| Crystal | Symmetry | Theory | Result |
|---|---|---|---|
| Mg2ScAg | F-43m | WC | electronic DOS in a window of about ±0.2 eV centered on the Fermi energy 0.626 states/eV per atom; avg. Fermi velocity v_F 4.018 10⁵ m/s |
| Cu₅IrTi₂ | C222 | HISS+SOC | electronic DOS in a window of about ±0.2 eV centered on the Fermi energy 0.208 states/eV per atom |